| compound | case | functional | result |
|---|---|---|---|
| [Sc(C₂O₄)(OH)(H₂O)₄]⁰(aq) | pentagonal bipyramidal, singlet, ligand bound by 2 carboxyl O; ligand, in any protonation state: oxalate | ωB97M-V/SMD//B3LYP-D4 with no outer waters | E(HOMO) -9.802 eV; LUMO energy level (E_LUMO, potentially a diffuse state) 0.486 eV; continuum-model energy of solvation -371.9 kJ/mol; μ 30.74 D |
| aqueous-phase [Zn(C₆H₆NO₆)(H₂O)₂]− | distorted octahedral, singlet, ligand bound by 1 amine N and 3 carboxyl O; ligand, in any protonation state: nitrilotriacetate | ωB97M-V/SMD//B3LYP-D4 with no outer waters | E(HOMO) -9.303 eV; LUMO energy level (E_LUMO, potentially a diffuse state) 0.552 eV; continuum-model energy of solvation -390.3 kJ/mol; dipole moment relative to the centre of mass 13.52 D |